HSE12 run on ZrSe2Cl2 (space group C2/m), sheet, 2 layers finished: calculated smallest direct gap = 2.555 eV
HSE run on indium gallium aluminum nitride In2Ga2AlN5 (space group C2), (100) face, 11.1 Å slab finished: calculated smallest direct gap = 1.419 eV
HSE run on beryllium tin antimonide BeSnSb2 (space group I-42d), (110) face, 14.9 Å slab finished: calculated smallest direct gap = 0.781 eV
HSE12 run on LiCN (space group Pnma) finished: calculated smallest direct gap = 7.990 eV
HSEsol run on Rh2O3(II)-type Ga2O3(010) surface, 10.0 Å slab finished: calculated smallest direct gap = 2.641 eV; vs experiment: bulk Ga2O3 (β, C2/m): smallest direct gap = 4.9 eV (ARPES)
HSE12s run on NaCNS (space group Pnma) finished: calculated smallest direct gap = 5.386 eV
GGA-PBEsol run on YAgS2 (space group P3m1), (11-20) surface, 4.0 Å film finished: calculated smallest direct gap = 2.327 eV
HISS run on Cd2HgZn2Se5 (space group R3m), (11-20) surface, 6.3 Å film finished: calculated smallest direct gap = 2.564 eV
LDA run on Al2PAs (space group Pmn21) finished: calculated smallest direct gap = 1.537 eV
GGA-PBEsol run on barite (BaSO4) finished: calculated smallest direct gap = 6.251 eV
r²SCAN+D3(BJ) run on ordered Hf0.6Zr0.4Se2 (space group C2/m), ultrathin sheet, 2-layer finished: calculated smallest direct gap = 0.819 eV
GGA-PBEsol run on MgSbSe2I(010) surface (space group C2/m), 8.1 Å slab finished: calculated smallest direct gap = 1.580 eV